First-principles data

When an O vacancy near the interface of amorphous SiO2 on amorphous InGaZnO4 (1.5 Å into the amorphous SiO2 from interface 2) is calculated with HSE06 hybrid DFT (remark: one site in one model; one charge is only metastable; includes a wider rearrangement of the stack; an unsure charge correction; this method missed its lab check), the (+2/+1) charge transition level above the VBM of amorphous InGaZnO4 is 5.27 eV.